Simulation summary

Task: estimate the r2SCAN result for the (110) surface of Fe3Co in P4/mmm.
Answer: γ_surf 2.8 J/m²

Task: estimate the r2SCAN result for the (10-1) surface plane of Mo2 N7 Sr5 in P-1.
Answer: γ_surf 0.9 J/m²

Q: What does r²SCAN+rVV10 give for the (101) surface of Al2CTe in I-42d (remark: may be polar)?
A: The γ_surf is 1.4 J/m².

Q: What does r2SCAN give for the (110) surface of BeIn2SiN4 in I-4?
A: The γ_surf is 2.4 J/m².

Task: estimate the r2SCAN result for the (001) surface of Hf4NiGe4 in C2/m (no spin).
Answer: γ_surf 1.7 J/m²

Q: What does r2SCAN give for the (111) surface plane of C1 Ca1 Fe2 Si1 in Cmcm?
A: The γ_surf is 1.7 J/m².

Task: estimate the r2SCAN result for the (110) surface plane of Au1 Ba1 Ga1 in P2_13.
Answer: γ_surf 0.7 J/m²

Q: What does r2SCAN give for the (021) surface plane of Ru1 Si24 Ta11 in C2?
A: The γ_surf is 2.2 J/m².

Task: estimate the r2SCAN result for the (02-21) surface of Ba8La15LuO32 in R-3m (remark: perhaps lowered by a distortion).
Answer: γ_surf 0.9 J/m²

Task: estimate the r2SCAN result for the (10-12) surface plane of Hf5 Si3 in P6_3/mcm.
Answer: γ_surf 2.0 J/m²

Task: estimate the r2SCAN result for the (332) surface plane of Nb1 W8 in I4/mmm.
Answer: γ_surf 3.6 J/m²

Task: estimate the r2SCAN result for the (311) surface of Sc2PdIn in Fm-3m.
Answer: γ_surf 1.3 J/m²

Q: What does r2SCAN give for the (510) surface plane of Nb4 Ru1 in C2/m?
A: The γ_surf is 2.5 J/m².

Task: estimate the r2SCAN result for the (100) surface of Hg3BeTe4 in P-43m.
Answer: γ_surf 0.2 J/m²

Task: estimate the r2SCAN result for the (110) surface of Mg2Ir5B2As in P4/mbm (another cut).
Answer: γ_surf 1.5 J/m²

Task: estimate the r2SCAN result for the (111) surface plane of O6 Ra5 Y1 in C2/m.
Answer: γ_surf 0.3 J/m²